{"formula": "HfZrO4", "sg": "Pc", "case": "F on O's site next to Ta on Hf's site, an ordered alloy", "xc": "HSE", "transition level above valence band (+2/+1) [eV]": 4.43, "transition level below conduction band (+2/+1) [eV]": 1.15, "transition level above valence band (+1/-2) [eV]": 4.89, "transition level below conduction band (+1/-2) [eV]": 0.70}